DFT results

Q: What does r2SCAN give for the (110) face of Ho₃GaS₆ in Cmc2₁ (S-terminated, with Ho, S and S beneath, from the bulk band edges) (remark: 4f levels left out)?
A: The ionisation energy is 6.07 eV.

Q: What does r2SCAN+U give for the (001) face of Sr₃ZnCoO₆ in C2/c (O-terminated, with Sr beneath, from the bulk band edges)?
A: The ionisation energy is 4.84 eV.

Task: estimate the HSE06 result for the (010) surface of BaVOF4 in Fdd2 (ending in F over OF, from the bulk band edges).
Answer: ionisation energy 6.60 eV

Task: estimate the HSE06 result for the (010) face of Ge₃F₈ in P2₁/c (terminated by 2 F, with GeF beneath, from the bulk band edges).
Answer: ionisation energy 8.95 eV

Q: What does HSE06 give for the (110) face of Sr₃Al₂P₄ in C2/c (Sr-terminated, with P beneath, from the bulk band edges)?
A: The ionisation energy is 3.52 eV.

Q: What does r2SCAN give for the (001) face of LiSr₂NH₂ in Pnma (terminated by H (out of LiH), with Li (out of LiH) and Sr beneath, from the bulk band edges)?
A: The ionisation energy is 4.01 eV.

Q: What does HSE06 give for the (101) face of Bi₂SeS₂ in Immm (Bi-terminated, with S beneath, from the bulk band edges)?
A: The ionisation energy is 5.04 eV.

Task: estimate the HSE06 result for the (001) face of TiOCl in Pmmn (Cl-terminated, with Ti beneath, from the bulk band edges).
Answer: ionisation energy 6.61 eV

Q: What does r2SCAN give for the (100) face of beta-NaFeO2-type MgSnN₂ (MgSnN₂-terminated, with MgSnN₂ beneath, from the bulk band edges)?
A: The ionisation energy is 5.55 eV.

Task: estimate the HSE06 result for the (20-1) face of Nd₃Si₂S₈Br in C2/c (S-terminated, with S, S and S beneath, from the bulk band edges) (remark: 4f levels left out).
Answer: ionisation energy 7.19 eV

Task: estimate the r2SCAN result for the (111) surface of TmNiBi in F-43m (ending in Tm over Ni, from the bulk band edges) (remark: 4f levels left out).
Answer: ionisation energy 3.16 eV

Task: estimate the HSE06 result for the (21-34) face of La₃MoO₆ in R-3 (LaO-terminated, with LaO and O beneath, from the bulk band edges).
Answer: ionisation energy 3.04 eV

Task: estimate the r2SCAN result for the (10-11) surface of hexagonal InGaO3 in P63/mmc (ending in half a plane of In over 2 O, from the bulk band edges).
Answer: ionisation energy 6.18 eV

Q: What does HSE06 give for the (201) face of Ni₃O₄ in Cmmm (O-terminated, with Ni₃O₂ beneath, from the bulk band edges)?
A: The ionisation energy is 6.80 eV.

Task: estimate the r2SCAN+rVV10 result for the (11-1) surface of C12H8Hg2I4N6 in P-1 (ending in I (out of HgNI) over Hg (out of HgNI), I, H (out of CH3), CH2 (out of CH3) and 2 C, from the bulk band edges).
Answer: ionisation energy 6.04 eV

Q: What does r2SCAN give for the (10-11) surface of Ag6VF12 in R-3 (ending in AgF2 over Ag, from the bulk band edges)?
A: The ionisation energy is 6.29 eV.

Task: estimate the HSE06 result for the (110) face of Ag₂GeTe₂Se in Cmc2₁ (GeTeSe-terminated, with Ag beneath, from the bulk band edges).
Answer: ionisation energy 5.46 eV

Q: What does r2SCAN give for the (111) surface of Zr3SnO8 in P-43m (ending in O over 3 O, from the bulk band edges)?
A: The ionisation energy is 7.57 eV.

Task: estimate the r2SCAN+rVV10 result for the (100) surface of SrCaZnSb2 in Cmc21 (ending in SrCaZnSb2 over SrCaZnSb2, from the bulk band edges).
Answer: ionisation energy 3.73 eV

Q: What does r2SCAN give for the (031) face of AuV₂S₄ in Imm2 (S-terminated, with S and V beneath, from the bulk band edges)?
A: The ionisation energy is 5.84 eV.

Task: estimate the HSE06 result for the (100) face of Ga₂Ge₂O₇ in P2₁/c (O-terminated, with Ga beneath, from the bulk band edges).
Answer: ionisation energy 9.87 eV

Task: estimate the HSE06 result for the (0001) face of Rb₂Pb(SeO₄)₂ in R-3m (Rb-terminated, with 3 O beneath, from the bulk band edges).
Answer: ionisation energy 5.51 eV

Task: estimate the HSE06 result for the (10-10) face of BiRuSbO₆ in P-31c (terminated by Sb (out of RuSb), with half a plane of O, half a plane of O, Ru (out of RuSb) and Bi₂O₄ beneath, from the bulk band edges).
Answer: ionisation energy 6.30 eV

Task: estimate the HSE06 result for the (100) surface of KNa2P3O9 in P-1 (ending in O over KO2, from the bulk band edges).
Answer: ionisation energy 7.97 eV